Computed values

| Compound | Case | Functional | Remark | net unpaired spin on all selenium atoms combined [electrons] | net unpaired spin on all silicon atoms combined [electrons] | net unpaired spin on all zinc atoms combined [electrons] |
|---|---|---|---|---|---|---|
| diamond cubic Si | substitutional selenium atom paired with a substitutional zinc atom, spin-1/2 center with charge +1, near-Cs symmetry | PBEsol on HSE06 geometries | probably depends on the cell's size | 0.01 | 0.92 | 0.07 |